Calculated properties

formula	symmetry	case	functional	remark	result
amorphous mixed oxide of indium, gallium and zinc in the atomic proportions 1:4:1	-	Zn atom (with a share of the trapped electrons; neighbours O at 1.96 and 2.06 Å; H at 2.23 Å; nearest metal Ga at 2.41 Å; 1.56 Å from the defect) at an O vacancy holding one H (charge -1; as H on metal; the missing O was bonded to 2 Ga and 1 Zn; nearest metals Zn at 1.6 Å, Ga at 1.7 Å, Ga at 1.9 Å, Ga at 3.2 Å and Ga at 3.2 Å)	HSE06 ΔSCF on r²SCAN geometries	not checked against measurements; a learned potential made the glass; metals trap two of the electrons, and in HSE06 such forms are almost never as stable as charge +1; without the cell's charged background, about 0.2 eV higher per unit of positive charge	Zn 2p core-level shift (CLS) from the mean Zn binding energy in the pristine film 0.39 eV
wurtzite AlN	P63mc	Li on Al's site next to S on N's site, charge +1, spin 1, about Cs symmetry, nucleus: S with 3 Al at 2.22 to 2.25 Å and 1 Li at 2.27 Å, part of the defect, 3.03 Å from the atom with the most spin	PBEsol on HSE06 geometries	-	spin density integrated over the atom's Voronoi cell 0.163 electrons
MoSi2	I4/mmm	cleavage through a sheet of Sb on Si sites in the (001) plane, C11b structure, 2.44 Sb per nm² or 1 per 4 primitive cells of the plane, neutral cell, cut between atomic planes 1.33 Å apart, with Si outermost on both sides	RPBE on rescaled r²SCAN geometries	not checked against measurements	change in unrelaxed cleavage energy per Sb atom with respect to the pristine crystal -2.01 eV; maximum traction under rigid separation (estimated at the r2SCAN peak-traction opening) 28.0 GPa; relative change in cohesive strength vs. the pure crystal (estimated at the r2SCAN peak-stress separation) -13.2 %
α-cristobalite SiO2(101) surface with 4.9 NH2/nm²	-	band of the symmetric N-H stretch of weakly hydrogen-bonded NH2 bonded to Hf and Si (one mode per cell) at the reacting site after the step N-H* + HfCl4 → N-HfCl3* + HCl, simulation cell of 1.6 nm²	DFT-PBEsol	one of several forms of this termination; the product may have lower forms	mean bond distance of the stretching bonds 1.036 angstrom
O-deficient orthorhombic Pca2_1 ZrO2 with uncompensated vacancies on 1.56% of the O sites	-	(111) film, 0% biaxial strain, Zr32O63 supercell, uniform switching with polar and spacer layers exchanging roles	DFT (LDA)	the same calculation in r2SCAN+rVV10 missed its lab check; real films switch at far lower fields	intrinsic coercive field from max. dE/dP along the path, forward switching 11.0 MV/cm; intrinsic coercive field from max. dE/dP along the path, backward switching 9.3 MV/cm
InGaZnO4	P2/m	Sn on Ga's site next to a vacancy of Ga, with its cations ordered, net spin 1 μB at charge +1 and 2 μB at charge 0, in a metastable form at charge +1	DFT-HSE06	may be a broken-symmetry spin state; one charge is never the lowest (negative U); the spin is unsure	(+/0) defect level above the top of the valence band 0.65 eV; (+/0) defect level below the bottom of the conduction band 2.37 eV
Ruddlesden–Popper (RP) compound Ba4Ti3O10	-	(001) film at 0% biaxial strain, space group Fmm2, the ideal Ruddlesden-Popper cell's axes a ≤ b, single domain at 0 K and fixed strain	r²SCAN+rVV10 with PBEsol's Born charges and ε∞	this method missed its lab check; the cell is polar, so this may be a frozen ferroelectric's response	cross-plane relative permittivity ε_r from the D–E chord between ±1 MV/cm 37.9; out-of-plane induced polarization at 1 MV/cm 3.27 μC cm⁻²; energy stored per unit volume at a through-thickness field of 1 MV/cm 1.63 J/cm³
aqueous Si–N bond cleavage in Si(OH)3-NH2 (Si3N4 cluster model) by H2O with the assistance of HF	-	plus 3 explicit H2O, etchant conc. 1 M, proceeding associatively on a path other than the lowest found	r²SCAN-D4/SMD//B3LYP-D4	this method missed its lab check; ωB97M-V's Si-N barriers are far below those from measured etch rates	ΔG‡ at 25 °C (maximum rise in G from the reactants or any prior minimum) 15.7 kJ/mol